First-principles data

Calculations on tetragonal BaLaAuO4 (space group No. 107) with RPA@r2SCAN yield an E_form of -2.02 eV atom⁻¹.

Calculations on cubic Zr3TiC (space group No. 221) with PBEsol yield an E_form of -0.24 eV atom⁻¹.

Calculations on Ba5SrS2Se4 (space group C2/m) with PBEsol yield an E_form of -2.09 eV atom⁻¹.

With MS1, we obtain for cubic CsKRbIrH6 (space group No. 216) an E_form of -0.38 eV atom⁻¹.